Formula, System, Functional, Remark, Energy of the overall reaction per atom removed [eV]
(100)-oriented HfF4 surface, "reaction Hf* + 4 F* + H2(g) → Hf vacancy + HfHF3(g) + HF(g) at a top Hf atom (originally bonded to 6 F), simulation cell with a 1.52 nm² cross-section parallel to the surface", RPBE//r2SCAN+rVV10, r2SCAN+rVV10 missed its lab check on which materials etch, 2.79